tetragonal GaBN2 (P-4m2, No. 115), uniaxially strained by +2% along [110] | vdW-DF2 (remark: doubtful: the result may have an error that comes from the set-up or the analysis) | orientationally averaged effective hole mass (harmonic average): 0.587 m₀
tetragonal Al5P2AsSb2 (I-4m2, No. 119) | mTASK (remark: doubtful) | orientationally averaged effective hole mass (harmonic average): 0.345 m₀
trigonal SrSnV2O8 (P-3m1, No. 164) | r²SCAN (remark: doubtful: the cell's symmetry or starting geometry may have kept it from a lower structure) | orientationally averaged effective hole mass (harmonic average): 1.972 m₀
orthorhombic YSCl (Pmmn, No. 59) | r2SCAN+D3(BJ) (remark: doubtful) | orientationally averaged effective hole mass (harmonic average): 0.514 m₀